Calculated properties

F<sub>6</sub>MnNiZn [P-31c] | r2SCAN+U shifted to the HSE06 gap | refractive index for 589 nm light polarised normal to the c axis 1.55 | refractive index along the c axis at 589 nm 1.53
Ag<sub>6</sub>Au<sub>5</sub>Pd [C2/m] | DFT-r2SCAN | avg. Bader charge (Pd) -0.06 e | avg. Bader charge (Ag) 0.16 e | avg. Bader charge (Au) -0.18 e
BaCeCuS<sub>4</sub> [P2<sub>1</sub>/m] | DFT-r2SCAN | avg. Bader charge (Ba) 1.49 e | avg. Bader charge (Ce) 1.95 e | avg. Bader charge (Cu) 0.51 e | avg. Bader charge (S) -0.99 e
A-site-ordered spinel Cr<sub>4</sub>CuGaS<sub>8</sub> | DFT-r2SCAN | mean atoms-in-molecules (AIM) basin volume for Cu 14.0 Å^3 | mean atoms-in-molecules (AIM) basin volume for Ga 12.7 Å^3 | mean atoms-in-molecules (AIM) basin volume for Cr 9.6 Å^3 | mean atoms-in-molecules (AIM) basin volume for S 22.6 Å^3
AgIn<sub>2</sub>SbTe<sub>2</sub> [Cmc2<sub>1</sub>] | r2SCAN+rVV10 | silver 4d occupation number per atom 9.9 | occupied Ag 4d band centre relative to the VBM -4.31 eV | indium 5s occupation number per atom 1.2 | occupied In 5s band centre relative to the VBM -6.19 eV | indium 5p occupation number per atom 1.7 | antimony 5s occupation number per atom 1.6
Br<sub>5</sub>ClCs<sub>2</sub>Pa [I4mm] | r2SCAN+rVV10 | volume per atom 36.7 Å^3/atom
F<sub>6</sub>Li<sub>5</sub>Na [C2/m] | DFT-r2SCAN | electron effective mass m* 0.81 mₑ
AsLaTe [P4/nmm] | r2SCAN+rVV10 | La-5d N(E<sub>F</sub>) per eV per La atom 0.068 | La-4f N(E<sub>F</sub>) per eV per La atom 0.043 | As-4s N(E<sub>F</sub>) per eV per As atom 0.026 | As-4p N(E<sub>F</sub>) per eV per As atom 0.36 | Te-5s N(E<sub>F</sub>) per eV per Te atom 0.006 | Te-5p N(E<sub>F</sub>) per eV per Te atom 0.31
Ca<sub>6</sub>O<sub>8</sub>Sn [Fm-3m] | DFT-r2SCAN | C<sub>11</sub> 205 GPa | C<sub>12</sub> 59.9 GPa | C<sub>44</sub> 69.5 GPa
GeO<sub>5</sub>TlU [C2/c] | r2SCAN+U | volume per atom 16.5 Å^3/atom
Ag2HgCl4 [I-42m] | r2SCAN with spin–orbit coupling | spin splitting ΔE<sub>VB</sub> 7 meV | spin-splitting coefficient α<sub>VB</sub> 0.14 eV Å | conduction-band spin splitting Δ<sub>c</sub> 0.00 meV
AsP<sub>2</sub>S<sub>3</sub>Th<sub>6</sub> [C2/m] | DFT-r2SCAN | occupied As 4p band center relative to the Fermi level -3.26 eV | phosphorus 3p occupation number per atom 3.6 | occupied P 3p band center relative to the Fermi level -3.37 eV | sulfur 3p occupation number per atom 4.3 | occupied S 3p band center relative to the Fermi level -5.25 eV
Er<sub>2</sub>PbS<sub>4</sub> [Pnma] | DFT-r2SCAN | volume per atom 24.1 Å^3/atom
Bi2In2Se5 [P-3m1] | r2SCAN+rVV10 | bare conduction-electron plasma energy E<sub>p</sub> 1.52 eV | smallest principal value of unscreened ħω_p 0.99 eV | lowest bulk plasmon energy 15.47 eV | solar-weighted absorptance of an optically thick sample 53 % | light transmittance τ<sub>v</sub> of a 10 nm layer 21 % | spectral width of the indefinite-permittivity range 0.00 eV
Tl2P2S6 [Immm] | DFT-r2SCAN | thallium 6s occupation number per atom 1.9 | occupied Tl 6s band centre relative to the VBM -3.75 eV | thallium 6p occupation number per atom 0.8 | phosphorus 3p occupation number per atom 2.8 | sulfur 3p occupation number per atom 4.5 | occupied S 3p band centre relative to the VBM -2.34 eV
BiS<sub>3</sub>Sc<sub>6</sub> [P2<sub>1</sub>/m] | DFT-r2SCAN | principal component of the electric field gradient at the bismuth site 32.8 ×10²¹ V/m² | η of the EFG at Bi 0.66 | Bi quadrupolar coupling constant C<sub>Q</sub> (absolute value) 334 MHz | highest zero-field quadrupole resonance frequency of the Bi nuclei 53.7 MHz
BaBe<sub>4</sub>Li<sub>2</sub>O<sub>6</sub> [P4/ncc] | r2SCAN shifted to the HSE06 gap | refractive index for 589 nm light polarised normal to the c axis 1.76 | refractive index along the c axis at 589 nm 1.75
Co<sub>2</sub>GaNi<sub>9</sub> [P4/mmm] | DFT-r2SCAN | density of electronic states at ε<sub>F</sub> 0.73 per eV per atom
C26H30N8O6S2 [P-1] | r2SCAN+rVV10 shifted to the HSE06 gap | refractive index in the long-wavelength limit 1.82 | electronic contribution to the dielectric constant 3.32 | index of refraction n for 589 nm light 1.92 | optical anisotropy Δn in the long-wavelength limit 0.423 | birefringence Δn at 589 nm 0.586 | direct absorption onset at α = 1 μm⁻¹ 2.77 eV
ordered In<sub>1.5</sub>Ga<sub>0.5</sub>Bi [Pmc2<sub>1</sub>] | r2SCAN+rVV10 | spectral width of the indefinite-permittivity range 0.00 eV | average interband ε₂ between 800 and 2500 nm 82
PPdPr [P6<sub>3</sub>/mmc] | DFT-r2SCAN | reflectance dip wavelength 440 nm | reflectance at the dip minimum 33 %
Cs<sub>2</sub>CuF<sub>4</sub> [I4/mmm] | DFT-r2SCAN | nearest-neighbour Cu–F distance 1.87 angstrom | nearest-neighbour Cs–F distance 3.08 angstrom
Ir<sub>5</sub>MgW<sub>4</sub> [P4/mmm] | DFT-r2SCAN | volume per atom 14.9 Å^3/atom
GeHfNi<sub>5</sub> [P4/mmm] | DFT-r2SCAN | hafnium 5d occupation number per atom 3.2 | occupied Hf 5d band center relative to the Fermi level -3.46 eV | nickel 3d occupation number per atom 8.9 | occupied Ni 3d band center relative to the Fermi level -2.39 eV | germanium 4s occupation number per atom 1.5 | occupied Ge 4s band center relative to the Fermi level -10.10 eV